Calculated properties

## Rb2Ga2PbSn [P4mm]
DFT (r2SCAN) results
ρ_calc: 5.275 g cm⁻³
average nearest-neighbor distance ⟨d_NN⟩: 3.129 Å
lattice constant a: 4.793 Å
unit-cell parameter c: 8.717 Å
⟨d⟩ from the Ga site to its 12 NNs: 3.351 Å